pristine copper (100) substrate, C atom (bonded to H and 2 C, and to Cu of the surface) of intact adsorbed hexafluoroacetylacetone (enol), coverage 0.99 per nm²
functional: r2SCAN ΔSCF on r2SCAN+rVV10 geometries
remark: its lab check passed, but had no case like this
C 1s BE (vs. E_F, one-point calibration to experiment): 284.34 eV